CaMgPd2Ga2 in P-3m1 / HISS / electronic density of states near the Fermi level (within about 0.2 eV): 0.301 states/eV per atom
RuB2-type OsB2, -1% biaxial strain in the (001) plane / HSE / electronic density of states near the Fermi level (within about 0.2 eV): 0.131 states/eV per atom / strain energy E_s: 4.286 meV atom⁻¹ / average in-plane stress (tensile positive): -7.751 GPa
YIn2S3 in P-3m1 / TM / electronic density of states near the Fermi level (within about 0.2 eV): 0.388 states/eV per atom
CuSbAs2 in I-42d / WC / electronic density of states near the Fermi level (within about 0.2 eV): 0.153 states/eV per atom